Calculated properties

* B₄C(101) surface (Cmc2₁, orthorhombic): r2SCAN (remark: may be polar) surface energy 3.5 J m⁻²
* Ba₂Fe₃RuGe₄(221̄) surface (C2, monoclinic): r2SCAN surface energy 0.8 J m⁻²
* Ti₄Co₃Pd₉(101̄1) surface (P3̄m1, trigonal): r2SCAN surface energy 2.0 J m⁻²
* Ca₂AlOsO₆(111) surface (P2₁/c, monoclinic): r2SCAN (remark: may be polar) surface energy 1.7 J m⁻²
* Ti₃TcO₈(101) surface (C222, orthorhombic): r2SCAN surface energy 0.9 J m⁻²
* Mn2CoGa (P4/mmm), (101) surface: r2SCAN surface energy 2.0 J m⁻²
* AuAs3 (I-42d), (100) surface: r²SCAN+rVV10 surface energy 0.5 J m⁻²
* ZnGe₂(NH₃)₂(CH₃)₂SeS₃(111) surface (P1, triclinic): r2SCAN surface energy 0.1 J m⁻²
* Lu2Ta3ReRu8OsSn5 (P1), (1-11) surface: r2SCAN surface energy 2.3 J m⁻²
* NaLi3Hg2O4 (Pm), (10-1) surface: r2SCAN surface energy 0.4 J m⁻²
* NbS₃-HP(001) surface: r²SCAN+rVV10 surface energy 0.2 J m⁻²
* Mn5PdPt4 (C2/m), (010) surface: r2SCAN surface energy 2.0 J m⁻²
* Mn₂Ni₄Al₃(109) surface (I4/mmm, tetragonal): r2SCAN (remark: perhaps lowered by a distortion) surface energy 1.7 J m⁻²
* Fe₇Ge(111) surface (C2/m, monoclinic): r²SCAN+rVV10 surface energy 2.7 J m⁻²
* NbV₃Cr₄Al₄(011̄4) surface (P3̄m1, trigonal): PBEsol surface energy 2.4 J m⁻²
* CaScCCl(101̄0) surface (P6₃mc, hexagonal): r2SCAN surface energy 0.9 J m⁻²
* RbCdInBi2 (P21/m), (11-2) surface: r²SCAN+rVV10 surface energy 0.4 J m⁻²
* V₉InSn₂(112) surface (P4₂/mmc, tetragonal): r2SCAN surface energy 2.1 J m⁻²
* AlIBr₂(202̄1) surface (P3₁12, trigonal): r2SCAN (remark: perhaps lowered by a distortion) surface energy 0.2 J m⁻²
* AgInI2 (I4/mcm), (110) surface: r2SCAN surface energy 0.1 J m⁻²
* Li2NiO2 (Cmc21), (131) surface: r²SCAN+U surface energy 1.1 J m⁻²
* SrPb(SeO₄)₂(100) surface (I4̄, tetragonal): r2SCAN surface energy 0.8 J m⁻²
* Mn₄Os₂Zn₂C(112) surface (P4/mmm, tetragonal): r2SCAN surface energy 2.0 J m⁻²
* calcite-type BaCO₃(101̄7) surface: r2SCAN (remark: perhaps lowered by a distortion) surface energy 0.3 J m⁻²
* MgB₂C₆(001) surface (F222, orthorhombic): r2SCAN surface energy 0.9 J m⁻²
* Li₂BeO₂(141) surface (Ibam, orthorhombic): r2SCAN surface energy 0.9 J m⁻²
* Mo₂MnIr₉(0001) surface (R3̄m, rhombohedral): r²SCAN+rVV10 surface energy 2.9 J m⁻²
* AlWO₄(311̄) surface (C2/m, monoclinic): r2SCAN surface energy 1.5 J m⁻²
* Ta₁₃Ir₁₂Cu₂(001) surface (I4/mmm, tetragonal): r2SCAN surface energy 1.8 J m⁻²
* La₂MgGeO₆(011) surface (P1̄, triclinic): r2SCAN surface energy 1.2 J m⁻²
* Sr₃Ca₅Mn₈O₂₄(100) surface (Pm, monoclinic): r2SCAN surface energy 1.4 J m⁻²
* YZn₂AlSe₅(0001) surface (R3m, rhombohedral): r²SCAN+rVV10 (remark: may be polar) surface energy 0.4 J m⁻²